{"formula": "baddeleyite-type hafnium dioxide", "case": "cobalt in an interstitial position (Co_i), charge 0, spin 1/2, about C1 symmetry, nucleus: Co with 4 O at 1.92 to 2.16 Å and 5 Hf at 2.60 to 2.75 Å, part of the defect and with the most spin", "xc": "HSE06", "remark": "not checked against measurements", "quadrupolar coupling constant CQ of ⁵⁹Co [MHz]": 115, "ηQ": 0.69}
{"formula": "wurtzite gallium(III) nitride", "case": "cobalt in an interstitial position (Co_i), charge +2, spin 3/2, about C3v symmetry, nucleus: Co with 3 N at 2.04 Å and 6 Ga at 2.32 to 2.58 Å, part of the defect and with the most spin", "xc": "r2SCAN on HSE06 geometries", "remark": "not checked against measurements", "quadrupolar coupling constant CQ of ⁵⁹Co [MHz]": 94.6}
{"formula": "diamond cubic Si", "sg": "Fd-3m", "case": "Co on Si's site, charge -2, spin 3/2, about Td symmetry, nucleus: Co with 4 Si at 2.31 Å, part of the defect and with the most spin", "xc": "HSE06", "remark": "not checked against measurements; sensitive to the k-mesh", "quadrupolar coupling constant CQ of ⁵⁹Co [MHz]": 0.00}